First-principles data

luzonite AsCu3S4, Te(Cu) defect (site 1 of 2), 1 in 12 by DFT (PBEsol) => density of states within about 0.4 eV of the Fermi energy 0.366 states/eV per atom
TiVPt3Si5 (space group P3m1) by vdW-DF-C09 => density of states within about 0.4 eV of the Fermi energy 0.616 states/eV per atom